Computed values

compound; space group; case; theory; calculated widest gap near the Fermi level [eV]; calculated gap between filled and empty levels [eV]
K2PtBr4; P4/mmm; Se substituting for Br, under +2.4% of biaxial strain in the (001) plane (on the ordered crystal's own axes), 25% Se; GGA-PBEsol; 0.694; 0.000